Relaxed structures from a DFT study of the reaction Ga(C2H5)3(g) → Ga(C2H5)2* + C2H5* (dissociative adsorption) at the two atoms of one dimer (bare Ge and bare Ge) on otherwise H-covered Ge(001)-2×1

They can include metastable forms and reference structures, such as a clean host or a free molecule. Learned potentials proposed many of the starting structures, and made any amorphous part.

A slab (C6GaGe112H61), relaxed in r2SCAN+rVV10 with the first 64 atoms held:
180
Lattice="16.001 0 0 0 16.001 0 0 0 27.5" pbc="T T F"
H 2 0.829 6
H 6 0.829 6
H 10.001 0.829 6
H 14.001 0.829 6
H 2 3.171 6
H 6 3.171 6
H 10.001 3.171 6
H 14.001 3.171 6
H 2 4.829 6
H 6 4.829 6
H 10.001 4.829 6
H 14.001 4.829 6
H 2 7.171 6
H 6 7.171 6
H 10.001 7.171 6
H 14.001 7.171 6
H 2 8.83 6
H 6 8.83 6
H 10.001 8.83 6
H 14.001 8.83 6
H 2 11.172 6
H 6 11.172 6
H 10.001 11.172 6
H 14.001 11.172 6
H 2 12.83 6
H 6 12.83 6
H 10.001 12.83 6
H 14.001 12.83 6
H 2 15.172 6
H 6 15.172 6
H 10.001 15.172 6
H 14.001 15.172 6
Ge 2 2 7
Ge 6 2 7
Ge 10.001 2 7
Ge 14.001 2 7
Ge 2 6 7
Ge 6 6 7
Ge 10.001 6 7
Ge 14.001 6 7
Ge 2 10.001 7
Ge 6 10.001 7
Ge 10.001 10.001 7
Ge 14.001 10.001 7
Ge 2 14.001 7
Ge 6 14.001 7
Ge 10.001 14.001 7
Ge 14.001 14.001 7
Ge 0 2 8.414
Ge 4 2 8.414
Ge 8.001 2 8.414
Ge 12.001 2 8.414
Ge 0 6 8.414
Ge 4 6 8.414
Ge 8.001 6 8.414
Ge 12.001 6 8.414
Ge 0 10.001 8.414
Ge 4 10.001 8.414
Ge 8.001 10.001 8.414
Ge 12.001 10.001 8.414
Ge 0 14.001 8.414
Ge 4 14.001 8.414
Ge 8.001 14.001 8.414
Ge 12.001 14.001 8.414
Ge 4.029 0 9.82
Ge 7.964 0.001 9.821
Ge 12.032 0 9.82
Ge 15.97 0 9.822
Ge 4.035 4.001 9.823
Ge 7.968 4.005 9.828
Ge 12.035 4 9.819
Ge 15.977 3.999 9.819
Ge 4.033 8.001 9.824
Ge 7.955 8.001 9.826
Ge 12.026 8.001 9.823
Ge 15.974 8.001 9.822
Ge 4.036 12 9.824
Ge 7.968 11.997 9.828
Ge 12.035 12 9.82
Ge 15.977 12.002 9.82
Ge 9.999 0.002 11.138
Ge 9.991 8.004 11.148
Ge 2.004 12 11.15
Ge 2 15.999 11.149
Ge 2.004 4 11.15
Ge 10.009 3.999 11.152
Ge 2.002 8 11.153
Ge 10.008 12.002 11.152
Ge 5.993 0 11.318
Ge 14 -0.001 11.317
Ge 5.998 4.007 11.33
Ge 14.006 3.99 11.309
Ge 5.991 8 11.337
Ge 13.998 8.003 11.311
Ge 5.999 11.993 11.331
Ge 14.005 12.011 11.31
Ge 1.999 1.998 12.51
Ge 9.996 1.996 12.507
Ge 2.005 5.999 12.516
Ge 9.958 6.012 12.523
Ge 2.005 10.002 12.515
Ge 9.956 9.993 12.53
Ge 2.002 13.999 12.514
Ge 9.997 14.008 12.503
Ge 5.993 1.999 12.78
Ge 14 1.997 12.78
Ge 5.996 6.001 12.806
Ge 14.019 5.996 12.757
Ge 6.003 9.998 12.808
Ge 14.019 10.007 12.763
Ge 5.994 14.003 12.778
Ge 14.004 14.003 12.782
Ge 0.115 1.996 14.067
Ge 3.876 2.001 14.074
Ge 8.112 2 14.062
Ge 11.879 1.995 14.064
Ge 11.917 5.949 14.066
Ge 0.115 5.996 14.065
Ge 3.874 6.001 14.093
Ge 8.101 6.059 14.122
Ge 8.103 9.937 14.135
Ge 0.12 10.007 14.069
Ge 3.878 9.995 14.087
Ge 11.915 10.058 14.074
Ge 0.119 13.999 14.073
Ge 3.881 13.997 14.077
Ge 8.114 14 14.056
Ge 11.879 14.009 14.059
Ge 10.977 8.001 14.959
Ge 0.75 -0.001 15.332
Ge 3.246 -0.001 15.333
Ge 11.239 0 15.33
Ge 0.74 3.996 15.328
Ge 3.232 3.995 15.34
Ge 8.715 4.007 15.322
Ge 11.206 3.978 15.333
Ge 0.729 7.999 15.323
Ge 3.219 8.001 15.345
Ge 0.753 12.002 15.338
Ge 3.251 11.998 15.345
Ge 8.716 11.997 15.323
Ge 11.208 12.035 15.338
Ge 8.744 15.999 15.324
Ge 8.575 7.99 15.619
H 6.221 5.822 16.575
H 0.21 0.001 16.772
H 3.778 0.002 16.776
H 8.226 3.949 16.776
H 0.194 3.998 16.765
H 3.74 3.976 16.788
H 11.775 4.011 16.761
H 0.182 7.998 16.761
H 3.705 8.01 16.799
H 5.787 9.224 16.796
H 0.206 11.998 16.775
H 3.784 12.004 16.786
H 11.787 12.02 16.76
H 8.213 12.076 16.77
H 8.209 15.996 16.766
H 11.779 15.999 16.77
H 10.39 9.876 17.493
C 5.999 5.781 17.649
H 6.718 10.488 17.572
C 6.289 9.493 17.733
H 5.093 6.377 17.798
H 5.742 4.741 17.879
Ga 7.746 8.169 18.113
H 8.026 5.643 18.4
C 7.157 6.303 18.491
C 10.077 10.004 18.537
H 9.405 10.866 18.555
H 4.448 10.224 18.687
C 5.275 9.531 18.879
H 10.097 7.907 19.072
H 4.834 8.546 19.058
C 9.396 8.748 19.067
H 10.974 10.279 19.102
H 6.882 6.277 19.553
H 5.744 9.843 19.816
H 9.108 8.899 20.115

A slab (C6GaGe112H61), relaxed in r2SCAN+rVV10 with the first 64 atoms held:
180
Lattice="16.001 0 0 0 16.001 0 0 0 27.5" pbc="T T F"
H 2 0.829 6
H 6 0.829 6
H 10.001 0.829 6
H 14.001 0.829 6
H 2 3.171 6
H 6 3.171 6
H 10.001 3.171 6
H 14.001 3.171 6
H 2 4.829 6
H 6 4.829 6
H 10.001 4.829 6
H 14.001 4.829 6
H 2 7.171 6
H 6 7.171 6
H 10.001 7.171 6
H 14.001 7.171 6
H 2 8.83 6
H 6 8.83 6
H 10.001 8.83 6
H 14.001 8.83 6
H 2 11.172 6
H 6 11.172 6
H 10.001 11.172 6
H 14.001 11.172 6
H 2 12.83 6
H 6 12.83 6
H 10.001 12.83 6
H 14.001 12.83 6
H 2 15.172 6
H 6 15.172 6
H 10.001 15.172 6
H 14.001 15.172 6
Ge 2 2 7
Ge 6 2 7
Ge 10.001 2 7
Ge 14.001 2 7
Ge 2 6 7
Ge 6 6 7
Ge 10.001 6 7
Ge 14.001 6 7
Ge 2 10.001 7
Ge 6 10.001 7
Ge 10.001 10.001 7
Ge 14.001 10.001 7
Ge 2 14.001 7
Ge 6 14.001 7
Ge 10.001 14.001 7
Ge 14.001 14.001 7
Ge 0 2 8.414
Ge 4 2 8.414
Ge 8.001 2 8.414
Ge 12.001 2 8.414
Ge 0 6 8.414
Ge 4 6 8.414
Ge 8.001 6 8.414
Ge 12.001 6 8.414
Ge 0 10.001 8.414
Ge 4 10.001 8.414
Ge 8.001 10.001 8.414
Ge 12.001 10.001 8.414
Ge 0 14.001 8.414
Ge 4 14.001 8.414
Ge 8.001 14.001 8.414
Ge 12.001 14.001 8.414
Ge 4.03 0 9.821
Ge 7.965 0 9.823
Ge 12.031 0 9.822
Ge 15.97 0 9.823
Ge 4.035 4 9.823
Ge 7.968 4.004 9.829
Ge 12.036 3.999 9.819
Ge 15.978 4 9.82
Ge 4.032 8 9.824
Ge 7.954 8 9.825
Ge 12.027 8 9.822
Ge 15.974 8 9.822
Ge 4.035 12.001 9.823
Ge 7.968 11.997 9.827
Ge 12.035 12.002 9.819
Ge 15.976 12.002 9.819
Ge 9.998 -0.001 11.145
Ge 10.011 3.994 11.149
Ge 9.992 7.998 11.145
Ge 2.003 12.003 11.149
Ge 2 0.001 11.151
Ge 2.005 4.002 11.151
Ge 2.001 8 11.154
Ge 10.009 12.004 11.15
Ge 5.995 0 11.32
Ge 13.999 0 11.32
Ge 5.997 4.007 11.331
Ge 14.006 3.989 11.31
Ge 5.99 7.999 11.335
Ge 13.999 8 11.31
Ge 5.998 11.996 11.329
Ge 14.004 12.013 11.309
Ge 2.001 2.002 12.513
Ge 9.997 1.996 12.511
Ge 2.007 6 12.518
Ge 9.961 6.004 12.519
Ge 2.001 10.004 12.512
Ge 9.958 9.991 12.518
Ge 2.001 14.002 12.513
Ge 9.995 14.004 12.512
Ge 5.997 2 12.782
Ge 14.003 1.999 12.784
Ge 5.997 6.002 12.806
Ge 14.02 5.994 12.76
Ge 5.995 10 12.801
Ge 14.016 10.008 12.757
Ge 5.995 14.002 12.783
Ge 14.002 14.003 12.784
Ge 0.12 2.002 14.073
Ge 3.88 2.005 14.075
Ge 8.114 2.006 14.069
Ge 11.881 1.995 14.067
Ge 11.916 5.945 14.067
Ge 0.118 5.994 14.067
Ge 3.877 6.008 14.097
Ge 8.105 6.057 14.115
Ge 8.1 9.946 14.114
Ge 0.114 10.009 14.064
Ge 3.873 9.999 14.084
Ge 11.913 10.051 14.065
Ge 0.118 14.003 14.072
Ge 3.879 14 14.077
Ge 8.112 14 14.07
Ge 11.879 14.005 14.068
Ge 10.972 7.997 14.954
Ge 0.752 0.002 15.334
Ge 3.247 0.002 15.334
Ge 8.744 0.002 15.33
Ge 11.241 0 15.335
Ge 0.753 3.999 15.338
Ge 3.249 4.001 15.346
Ge 8.721 4.014 15.331
Ge 11.211 3.977 15.34
Ge 0.721 8.004 15.319
Ge 3.209 8.008 15.343
Ge 0.748 12.004 15.334
Ge 3.244 12.001 15.342
Ge 8.713 11.988 15.328
Ge 11.205 12.021 15.336
Ge 8.568 8.003 15.59
H 5.662 6.821 16.626
H 0.212 0 16.774
H 3.78 0.003 16.777
H 8.212 0.001 16.772
H 11.78 0 16.775
H 0.203 4.002 16.774
H 3.78 3.983 16.787
H 8.238 3.955 16.787
H 11.783 4.01 16.766
H 0.175 8.004 16.756
H 3.681 8.029 16.801
H 6.362 10.032 16.777
H 0.201 11.998 16.771
H 3.772 12.004 16.785
H 8.221 12.025 16.783
H 11.774 11.986 16.764
H 6.442 5.377 17.24
C 6.131 6.39 17.519
H 9.793 5.964 17.917
C 6.149 9.999 17.853
Ga 7.729 7.498 18.019
H 5.212 9.445 17.964
H 5.954 11.03 18.169
H 4.206 5.796 18.404
C 7.286 9.342 18.634
H 8.189 9.959 18.586
C 5.122 6.336 18.668
C 9.307 6.508 18.736
H 4.821 7.338 18.989
H 10.049 7.219 19.115
H 8.167 4.796 19.461
H 5.546 5.838 19.545
H 7.02 9.29 19.697
C 8.898 5.521 19.832
H 9.748 4.951 20.222
H 8.438 6.031 20.682

A slab (C6GaGe112H61), relaxed in r2SCAN+rVV10 with the first 64 atoms held:
180
Lattice="16.001 0 0 0 16.001 0 0 0 27.5" pbc="T T F"
H 2 0.829 6
H 6 0.829 6
H 10.001 0.829 6
H 14.001 0.829 6
H 2 3.171 6
H 6 3.171 6
H 10.001 3.171 6
H 14.001 3.171 6
H 2 4.829 6
H 6 4.829 6
H 10.001 4.829 6
H 14.001 4.829 6
H 2 7.171 6
H 6 7.171 6
H 10.001 7.171 6
H 14.001 7.171 6
H 2 8.83 6
H 6 8.83 6
H 10.001 8.83 6
H 14.001 8.83 6
H 2 11.172 6
H 6 11.172 6
H 10.001 11.172 6
H 14.001 11.172 6
H 2 12.83 6
H 6 12.83 6
H 10.001 12.83 6
H 14.001 12.83 6
H 2 15.172 6
H 6 15.172 6
H 10.001 15.172 6
H 14.001 15.172 6
Ge 2 2 7
Ge 6 2 7
Ge 10.001 2 7
Ge 14.001 2 7
Ge 2 6 7
Ge 6 6 7
Ge 10.001 6 7
Ge 14.001 6 7
Ge 2 10.001 7
Ge 6 10.001 7
Ge 10.001 10.001 7
Ge 14.001 10.001 7
Ge 2 14.001 7
Ge 6 14.001 7
Ge 10.001 14.001 7
Ge 14.001 14.001 7
Ge 0 2 8.414
Ge 4 2 8.414
Ge 8.001 2 8.414
Ge 12.001 2 8.414
Ge 0 6 8.414
Ge 4 6 8.414
Ge 8.001 6 8.414
Ge 12.001 6 8.414
Ge 0 10.001 8.414
Ge 4 10.001 8.414
Ge 8.001 10.001 8.414
Ge 12.001 10.001 8.414
Ge 0 14.001 8.414
Ge 4 14.001 8.414
Ge 8.001 14.001 8.414
Ge 12.001 14.001 8.414
Ge 4.028 -0.001 9.82
Ge 7.965 0 9.822
Ge 12.033 0 9.821
Ge 15.97 0 9.824
Ge 4.033 4 9.821
Ge 7.969 4.004 9.826
Ge 12.034 4.001 9.821
Ge 15.973 3.999 9.82
Ge 4.031 8.001 9.823
Ge 7.955 8.001 9.823
Ge 12.029 8 9.822
Ge 15.973 8.001 9.823
Ge 4.035 12 9.823
Ge 7.968 11.998 9.827
Ge 12.038 12.001 9.819
Ge 15.977 12 9.823
Ge 10 0.002 11.141
Ge 2.001 3.996 11.147
Ge 9.994 8.004 11.143
Ge 10.011 12.01 11.147
Ge 10.008 4.002 11.153
Ge 2.001 8.001 11.153
Ge 2.006 11.996 11.154
Ge 2 15.998 11.151
Ge 14 0.001 11.322
Ge 5.997 4.003 11.324
Ge 14.003 3.991 11.315
Ge 5.99 8.004 11.331
Ge 13.999 8 11.315
Ge 5.998 11.995 11.328
Ge 14.006 12.009 11.316
Ge 5.993 15.999 11.316
Ge 1.999 1.998 12.513
Ge 9.997 1.998 12.507
Ge 1.997 5.996 12.509
Ge 9.952 6.017 12.525
Ge 2.012 9.998 12.522
Ge 9.968 9.998 12.513
Ge 2.002 13.998 12.515
Ge 9.999 14.009 12.508
Ge 5.992 1.996 12.775
Ge 14 2 12.788
Ge 5.994 6 12.789
Ge 14.013 5.996 12.768
Ge 6.001 10.001 12.801
Ge 14.02 10.002 12.77
Ge 5.995 14.001 12.78
Ge 14.003 14.003 12.786
Ge 0.119 1.998 14.074
Ge 3.88 1.998 14.074
Ge 8.109 1.998 14.055
Ge 11.874 1.999 14.071
Ge 0.118 5.994 14.072
Ge 3.874 5.996 14.069
Ge 11.904 5.954 14.077
Ge 8.087 6.061 14.115
Ge 8.111 9.944 14.102
Ge 0.125 10.002 14.074
Ge 3.886 9.993 14.098
Ge 11.91 10.051 14.073
Ge 0.12 13.999 14.074
Ge 3.881 13.994 14.077
Ge 8.113 13.998 14.062
Ge 11.88 14.007 14.068
Ge 10.949 8.004 14.973
Ge 8.74 0.001 15.324
Ge 11.235 0.001 15.334
Ge 0.754 3.996 15.337
Ge 3.251 3.999 15.338
Ge 8.693 4.009 15.314
Ge 11.187 3.981 15.34
Ge 0.743 7.995 15.33
Ge 3.236 7.984 15.342
Ge 0.754 12.001 15.339
Ge 3.251 11.998 15.35
Ge 8.72 11.989 15.319
Ge 11.209 12.026 15.34
Ge 0.753 15.999 15.335
Ge 3.249 15.997 15.334
Ge 8.531 8.004 15.602
H 6.434 10.385 16.614
H 3.782 0 16.777
H 8.203 0.011 16.765
H 11.771 0.003 16.776
H 0.211 3.999 16.776
H 3.789 4.006 16.778
H 8.181 3.954 16.758
H 11.746 4.015 16.772
H 3.741 7.941 16.79
H 0.199 7.993 16.768
H 0.205 11.999 16.776
H 3.776 12.013 16.793
H 11.778 11.995 16.767
H 8.217 12.052 16.767
H 0.215 15.999 16.776
H 6.28 6.147 17.198
H 5.178 9.516 17.462
H 10.44 9.442 17.629
C 6.194 9.909 17.572
Ga 7.402 8.351 17.96
C 6.515 6.573 18.183
H 9.516 10.723 18.395
H 5.568 11.793 18.515
H 8.325 5.423 18.582
C 9.993 9.757 18.581
H 5.544 6.757 18.658
C 6.236 10.943 18.699
H 7.241 11.347 18.842
C 7.333 5.585 19.013
H 6.855 4.603 19.1
C 9 8.722 19.101
H 9.512 7.775 19.3
H 10.824 9.934 19.274
H 5.936 10.502 19.654
H 7.494 5.96 20.027
H 8.6 9.055 20.067
